Simulation summary

TaRu2Si (#123) by DFT (LDA) -> formation energy per atom -0.54 eV atom⁻¹
SnPb3Ge2Si2 (#5) by DFT (r2SCAN) -> formation energy per atom 0.23 eV atom⁻¹
LaCd5 (#191) by PET-OMat-S (machine-learned potential) -> formation energy per atom -0.23 eV atom⁻¹
SrNiAu2 (#160) by hybrid DFT (HSE06) -> formation energy per atom -0.31 eV atom⁻¹